{"formula": "Sb3Se2", "sg": "R-3m", "case": "-3.6% equibiaxial strain in (0001)", "xc": "DFT (r2SCAN)", "lowest zone-center optical phonon frequency (negative if imaginary) [cm^-1]": 23.37}
{"formula": "ordered Zn1.5Cd0.5OS", "sg": "C2", "case": "+2% equibiaxial strain in (001)", "xc": "HSE03", "theoretical direct gap Eg,dir [eV]": 1.852, "strain energy [meV per atom]": 4.679, "mean in-plane stress σ∥ (positive = tensile) [GPa]": 2.251}